Simulation summary

Ga3AlPAs3 (Pmm2), -1.5% biaxial strain in the (001) plane by DFT (r2SCAN) -> static dielectric constant κ 12
calcium bromide fluoride (F-43m, #216) by r2SCAN+D3(BJ)-ATM -> static dielectric constant κ 28
Cs4KRb3Te4 (P-43m, #215) by DFT-PBEsol -> static dielectric constant κ 6
Na2SnCl4F2 (C2/m, #12) by r2SCAN+D3(BJ)-ATM -> static dielectric constant κ 6
CsGaSe2 (C2/c, #15) by DFT (r2SCAN) -> static dielectric constant κ 8
CdLuAlSe3Te (P1, #1) by DFT-PBEsol -> static dielectric constant κ 10
RbLi2BN2 (I4/mmm, #139), constrained to the KLi2BN2 lattice by DFT-PBEsol -> static dielectric constant κ 10
AuRhO2 (P6_3/mmc, #194) by DFT-PBEsol (remark: doubtful) -> static dielectric constant κ 17
copper(I) tetracyanoborate (P-43m, #215), biaxially strained by -2.4% in the (111) plane by r2SCAN+D3(BJ) -> static dielectric constant κ 3
ZnC4H4SeS3 (P1, #1) by DFT-PBEsol -> static dielectric constant κ 5
K2Li2TiTe4 (C222) by r2SCAN+D3(BJ)-ATM (remark: doubtful) -> static dielectric constant κ 10
La3YPd4O10 (Pm, #6) by DFT (r2SCAN) -> static dielectric constant κ 18
Be2Si2P3Sb (C2, #5) by DFT-PBEsol (remark: doubtful) -> static dielectric constant κ 12
CsCuSe (Cmcm) by DFT (r2SCAN) -> static dielectric constant κ 7
HfTi2Pt4Bi4 (I-42m, #121) by DFT-PBEsol (remark: doubtful) -> static dielectric constant κ 29
silver aluminum disulfide (Pna2_1, #33), external pressure of 6 GPa by DFT (r2SCAN) -> static dielectric constant κ 7
CsRbInGaO4 (I-4, #82), external pressure of 6 GPa by DFT (r2SCAN) -> static dielectric constant κ 9
Rb2Cd2F4BrCl (I4mm, #107) by DFT (r2SCAN) -> static dielectric constant κ 5
Na2HOBr (P21/m) by DFT (r2SCAN) -> static dielectric constant κ 7
Ca2LaTaO6 (R-3), -0.8% biaxial strain in the (0001) plane by DFT-PBEsol -> static dielectric constant κ 29 [observed: unstrained Ca(La0.5Ta0.5)O3 (alloy, perovskite, P21/c): static permittivity 23 (ceramic, microwave frequency)]
CaAsPN4 (Cc, #9) by DFT (r2SCAN) -> static dielectric constant κ 12
magnesia (P3m1, #156), +2.4% [1-100]/[11-20] shear strain by DFT (r2SCAN) -> static dielectric constant κ 6 [observed: unstrained MgO (periclase, Fm-3m): static permittivity 9.65 (at 1 MHz)]
CsCuC2 (P4_2/mmc, #131), [110] axis strained by +1.5%, remaining dimensions unchanged by DFT-PBEsol -> static dielectric constant κ 7
Rb2SrSnS4 (I-42m, #121), constrained to the K2SrSnS4 lattice by DFT (r2SCAN) -> static dielectric constant κ 8